Calculated properties

Within DFT-PBE, In4Al4AsP3Bi4 [Imm2] (remark: doubtful: it includes the strain energy of another functional's geometry) is found to have an energy of mixing from InAlAsBi and InAlPBi in the Pmm2 structure of 1.114 meV/atom.